Task: estimate the r2SCAN+rVV10 result for (In, Gd)-codoped w-AlN with In on 8.33% and Gd on 8.33% of cation sites (stress-free, one quasi-random Al40In4Gd4N48 cell).
Answer: average Bader charge per Al atom 2.49 e, average Bader charge per In atom 1.55 e, average Bader charge per Gd atom 1.85 e and average Bader charge per N atom -2.36 e

Task: estimate the r2SCAN+rVV10 result for ZB AlN containing 16.7% zinc and 16.7% germanium (cation basis) (stress-free, one quasi-random Al32Zn8Ge8N48 cell).
Answer: average Bader charge per Al atom 2.49 e, average Bader charge per Ge atom 2.05 e, average Bader charge per Zn atom 1.09 e and average Bader charge per N atom -2.19 e

Q: What does r2SCAN+rVV10 give for ZB AlN containing 25% beryllium and 25% zirconium (cation basis) (stress-free, one quasi-random Al24Be12Zr12N48 cell)?
A: The average Bader charge per Al atom is 2.48 e, the average Bader charge per Zr atom is 2.26 e, the average Bader charge per Be atom is 1.73 e and the average Bader charge per N atom is -2.24 e.